Within HSE06, Sr$_3$C in Cmme (at 0.5 GPa) is found to have a mean atomic volume of 36.3 Å^3/atom. Within HSE06, Cd$_2$HfTiO$_6$ in R3 (uniaxial [0001] strain of -3%) is found to have a mean lateral strain ε$_{lat}$ of 0.661 %. Within AM05, VWRu2Ni4Si10 in C2 (remark: doubtful: it includes the strain energy of another functional's geometry) is found to have a formation energy of -0.39 eV atom⁻¹. Within r2SCAN+rVV10, B$_4$N$_2$PSb in Cm is found to have a density of states N(E) averaged over approximately E$_F$ ± 0.2 eV of 0.132 states/eV per atom.